Computed values

PBE bands matched to HSE06, with golden-rule ionisation and PBE phonon scattering in an energy-diffusion equation predicts that 1.3-µm-thick InP doped at 1.5×10¹⁶ cm⁻³ has a field at which holes ionise 10⁴ times per cm of 0.392 MV/cm.